## reconstructed bare monoclinic HfO2(001) with 2.8 nm⁻² of O sites then each taken by 2 Cl, recoil ejection of HfCl from the surface, kick away from the surface along its normal, on HfCl as a whole incl. bridging ligands, 4 Hf-O, 1 Hf-Cl and 1 Cl-Hf anchoring bonds, Hf 3.39 Å below the topmost atom, 1.06 nm² cell, 0 K
r²SCAN molecular dynamics results
remark: not checked against measurements; may be off, as the trajectory didn't conserve energy well
estimated outward kinetic energy Ek retained by HfCl2O after ejection by a recoil of 17.78 eV: 2.29 eV